According to r²SCAN, Mn_Cu in Al2Cu in No. 164 (sublattice concentration 1/9) has a mean density of states in a window of roughly ±0.4 eV centred on E_F of 0.298 states/eV per atom, a spin polarization around the Fermi energy of -19.96 %, a net spin magnetic moment per cell of 3.184 μB and a maximum local spin moment of 3.382 μB.